Computed values

rhombohedral NaBrF$_2$ (R$\bar{3}$m), at 5 gigapascals / SCAN+rVV10 / direction-averaged hole mass m$_h$ (harmonic mean): 0.971 m_e
Cd3AsCl3 (Pm) / DFT (LDA) / direction-averaged hole mass m$_h$ (harmonic mean): 0.215 m_e
orthorhombic Mg$_2$Zn$_2$SSe$_2$Te (Amm2) / MS2 / direction-averaged hole mass m$_h$ (harmonic mean): 0.352 m_e
tetragonal Sc$_4$SnSb$_2$Se (I$\bar{4}$2m) / SCAN (remark: doubtful) / direction-averaged hole mass m$_h$ (harmonic mean): 1.150 m_e
SrAl2S4 (I422) / DFT (r2SCAN) / direction-averaged hole mass m$_h$ (harmonic mean): 1.380 m_e / polycrystalline shear modulus in the Voigt-Reuss-Hill approximation: 25.52 GPa / E$_{Hill}$: 63.17 GPa / second-order elastic constant C$_{11}$: 60.14 GPa / second-order elastic constant C$_{12}$: 23.83 GPa
rhombohedral InAlO$_3$ (R3c), (0001) plane strained biaxially by -1.5% / optB88-vdW / direction-averaged hole mass m$_h$ (harmonic mean): 2.166 m_e
RbNaAg2Se2 (C2/m) / DFT (r2SCAN) / direction-averaged hole mass m$_h$ (harmonic mean): 1.224 m_e
monoclinic K$_2$Li$_2$HfS$_4$ (C2/m), +1.12% [010]/[001] shear strain / hybrid DFT (HSE06) (remark: doubtful) / direction-averaged hole mass m$_h$ (harmonic mean): 0.720 m_e
orthorhombic LaZrNO$_2$ (I2$_1$2$_1$2$_1$) / DFT (r2SCAN) / direction-averaged hole mass m$_h$ (harmonic mean): 1.263 m_e
trigonal Ba$_3$Mg$_2$Cu$_2$Sb$_4$ (P$\bar{3}$m1) / vdW-DF3-opt2 (remark: doubtful: the gap is so narrow that the bands may be inverted) / direction-averaged hole mass m$_h$ (harmonic mean): 0.116 m_e
In2Ga5P7 (R3m) / DFT (r2SCAN) / direction-averaged hole mass m$_h$ (harmonic mean): 0.315 m_e
orthorhombic Ba$_3$Ti$_2$O$_7$ (Imm2), biaxially strained by -3% in the (010) plane, cell otherwise fixed / SG4 (remark: doubtful) / direction-averaged hole mass m$_h$ (harmonic mean): 0.726 m_e
CB4Cl6O (R3m) / MS1 / direction-averaged hole mass m$_h$ (harmonic mean): 4.977 m_e
tetragonal AgIn$_4$AlSe$_8$ (P$\bar{4}$2m) / MS2 / direction-averaged hole mass m$_h$ (harmonic mean): 1.073 m_e
orthorhombic Cd$_5$ZnSTe$_5$ (Pmm2) / DFT (r2SCAN) / direction-averaged hole mass m$_h$ (harmonic mean): 0.230 m_e / median of the energy distribution of optical transitions: 4.771 eV
trigonal MgCdZn$_4$Te$_6$ (P3m1) / DFT (PBEsol) / direction-averaged hole mass m$_h$ (harmonic mean): 0.264 m_e